Compound	Space group	System	Method	Remark	Result
a free-standing (010) film of 6 cation layers cut from polar orthorhombic (Pca21) HfO2	-	polar axis c, 2×1 cell, bare, doped with 1 La for Hf and 1 interstitial H per 53 Å² cell, dopants in the outermost cation layer at the face with the higher vacuum level before doping	one-shot HSE06 on r2SCAN+rVV10 orbitals and geometries	not checked against measurements	solution energy E_sol referenced to h-La2O3, H2O and m-HfO2 -2.161 eV per La
bixbyite In2O3	-	Ag(In), charge -1, spin 1/2, on the In site with 6 O at a mean 2.19 Å, about C2 symmetry, nucleus: In with 6 O at 2.15 to 2.23 Å, 3.34 Å from the atom with the most spin, mean of 2 alike	hybrid DFT (HSE06)	the isotropic part lacks core polarization	¹¹⁵In hyperfine A-tensor eigenvalue with the smallest absolute value -46.6 MHz; indium-115 hyperfine tensor eigenvalue with the second-largest absolute value -47.9 MHz; A(¹¹⁵In) principal value (largest in magnitude) -48.8 MHz
a 2-atom Nb cluster on α-cristobalite SiO2(101) with 4.9 single silanols per nm²	-	lowest heaped or upright form	r2SCAN+rVV10	-	closest Nb···Nb contact within the cluster 2.13 Å; minimum distance to surface H atoms 2.24 Å; total Bader charge of the cluster 0.40 e; m_s of the cluster (Hirshfeld, net) 0.2 μB; cluster–substrate binding energy excluding the relaxation of the detached cluster (positive = bound) 1.57 eV
4H-SiC	P63mc	Mg on Si's site next to P on C's site, 4H polytype, charge +1, spin 1, on the quasi-cubic site of C and the quasi-cubic site of Si, about Cs symmetry, nucleus: Si with 4 C at 1.86 to 1.92 Å, 1.89 Å from the atom with the most spin, mean of 2 alike	DD-PBE0 on HSE06 geometries	the isotropic part lacks core polarization	isotropic part of the ²⁹Si hyperfine tensor 11.4 MHz; ²⁹Si anisotropic hyperfine parameter b (with A∥ = a + 2b) -0.91 MHz
monoclinic ZrO2	-	Pt(Zr), M_tot = 1 μ_B at q = -3, M_tot = 0 μ_B at q = -4, metastable state at q = -4	HISS + one-dimensional multiphonon theory with HSE06 coupling	one charge is never the lowest (negative U); it has rearranged away from the named sites; a lower electronic state was found; the repulsion is overstated; such values missed their lab check badly, and real capture can be far faster	σ_n(T = 300 K) for direct multiphonon capture of an electron at a defect of charge -3 1.5e-22 cm²
InSb (F-43m) with Cd on 6.25% of the In sites (9.0×10²⁰ cm⁻³)	-	periodic array of neutral dopants, at the undoped r2SCAN+rVV10 lattice, no spin-orbit coupling	TASK on r2SCAN geometries	not checked against measurements	rigid-band E_V − E_F of the undoped host at the same hole density 0.324 eV; Fermi-level DOS of the undoped crystal in the rigid-band approximation (RBA) at the same hole density p 4.6e+21 per eV per cm³
reaction Rh(EtCp)(cod)* + O* → Rh(cod)* + cyclo[C(CH2CH3)CH(O)CHCHCH]* on Rh(100)	-	cod: 1,5-cyclooctadiene	RPBE//rev-vdW-DF2	this method puts whole depositions too far uphill; an adsorbed state has a lower form, perhaps behind a barrier	reaction energy relative to isolated adsorbed species, without coadsorbate interactions -1.31 eV
amorphous InGaZnO_x (In/Ga/Zn molar ratio 1/1/4)	-	In atom (bonded to 6 O; 3.77 Å from the defect) at an O vacancy holding one H (charge -1; as H on metal; the missing O was bonded to 1 In and 3 Zn; nearest metals Zn at 1.7 Å, Zn at 1.9 Å, Zn at 2.0 Å, In at 2.4 Å and Zn at 3.6 Å)	DFT (r2SCAN)	not checked against measurements; a learned potential made the glass; it may ionize in a larger cell; metals trap two of the electrons, and in HSE06 such forms are almost never as stable as charge +1; includes a lasting rearrangement of the glass; without the cell's charged background, about 0.2 eV higher per unit of positive charge; with the core hole its sign may differ	initial-state ΔBE(In 1s) vs. the In mean in the defect-free film 0.04 eV; defect-induced initial-state shift in the In 1s binding energy of the same atom -0.11 eV